DFT results

O<sub>2</sub> molecule at an interstitial site in amorphous InGaZnO with an In:Ga:Zn ratio of 2:1:2, void-adjacent site where it sits as triplet O<sub>2</sub> in charge state 0, one O not bonded to any metal, the other bonded to Zn at 2.32 Å | HISS (remark: a learned potential made the glass; not checked against measurements, and a related check on crystals missed; one site in one model; includes a lasting rearrangement of the glass) | effective correlation energy U: 0.03 eV
Si on C's site near the interface of SiO2 on the polar faces of 4H-SiC, 5.8 Å into the 4H-SiC from interface 2, the C face, (000-1), of 4H-SiC against SiO2, at a site bonded to 4 Si | HISS (remark: one site in one model; the same calculation in HSE06 missed its lab check) | effective correlation energy U (charge +1): 0.70 eV
nitrogen substituting for oxygen in amorphous InGaZnO<sub>4</sub> generated with a cooling rate of 270 K/ps, where the host O atom was bonded to Ga at 1.87 and 1.92 Å, to In at 2.18 Å and to Zn at 2.22 Å | DD-PBE0 (remark: a learned potential made the glass; not checked against measurements, and a related check on crystals missed; a single hole may be bound too weakly; one site in one model; may include the glass's own relaxation) | effective correlation energy U: -0.13 eV
V_O near the a-SiO<sub>2</sub>/a-InGaZnO<sub>4</sub> interface, 4.3 Å deep in the a-SiO<sub>2</sub> layer measured from interface 2, bonded to 2 Si | TASK (remark: one site in one model; includes a wider rearrangement of the stack; not converged with the cell's size; the same calculation in HSE06 missed its lab check) | effective correlation energy U (charge +1): -3.78 eV
a Si vacancy near the interface of pseudomorphic Si0.5Ge0.5 on Si(001), 4.9 Å into the Si0.5Ge0.5 from interface 1, at a site bonded to 2 Ge + 2 Si | HISS (remark: one site in one model; the same calculation in HSE06 missed its lab check) | effective correlation energy U (charge -1): 0.33 eV
N on O's site in amorphous In-Ga-Zn oxide (In:Ga:Zn = 2:3:1), at an O site originally bonded to Ga at 1.84 Å, Ga at 1.85 Å, In at 2.16 Å | HSE06 (remark: a learned potential made the glass; not checked against measurements, and a related check on crystals missed; a single hole may be bound too weakly; one site in one model) | effective correlation energy U: 0.92 eV
an interstitial O2 molecule in amorphous Ga-Zn oxide (Ga:Zn = 1:2), at a site beside a void where it rests at charge 0 as a triplet O2 molecule, with O bonded to no metal, and O bonded to no metal | DD-PBE0 (remark: a learned potential made the glass; not checked against measurements, and a related check on crystals missed; one site in one model; includes a lasting rearrangement of the glass) | effective correlation energy U: -0.13 eV
an O vacancy near the interface of amorphous HfO2 on monolayer MoS2, 4.2 Å into the amorphous HfO2 from interface 1, at a site bonded to 3 Hf | r2SCAN+rVV10 (remark: one site in one model; a lower structure may be missing; the same calculation in HSE06 missed its lab check) | effective correlation energy U (charge +1): 0.02 eV
V_N near the Al<sub>0.25</sub>Ga<sub>0.75</sub>N/GaN(0001) interface, with the Al<sub>0.25</sub>Ga<sub>0.75</sub>N pseudomorphic, 6.2 Å deep in GaN from interface 2, the N-polar (000-1) face of GaN in contact with Al<sub>0.25</sub>Ga<sub>0.75</sub>N, 4-fold Ga coordinated | HISS (remark: one site in one model; the same calculation in HSE06 missed its lab check) | effective correlation energy U (charge +2): -0.07 eV | effective correlation energy U (charge +1): 2.77 eV | effective correlation energy U (charge 0): 0.05 eV
an interstitial O2 molecule in amorphous In-Ga-Zn oxide (In:Ga:Zn = 3:2:1), at a site beside a void where it rests at charge 0 as a triplet O2 molecule, with O bonded to Zn at 2.36 Å, and O bonded to no metal | r2SCAN (remark: a learned potential made the glass; not checked against measurements, and a related check on crystals missed; one site in one model) | effective correlation energy U: -0.04 eV
O<sub>2</sub> molecule at an interstitial site in amorphous InGaZnO with an In:Ga:Zn ratio of 2:1:1, averaged over sites neighbouring voids | DD-PBE0 (remark: a learned potential made the glass; not checked against measurements, and a related check on crystals missed) | effective correlation energy U: 0.14 eV
V_N near the SiO<sub>2</sub>/Si<sub>3</sub>N<sub>4</sub> interface, 6.2 Å deep in the a-Si<sub>3</sub>N<sub>4</sub> layer measured from interface 2, bonded to 3 Si | HSE06 (remark: one site in one model; a nearby site is lower; a lower state of another sort isn't counted; this method missed its lab check) | effective correlation energy U (charge +1): 1.23 eV | effective correlation energy U (charge 0): 0.97 eV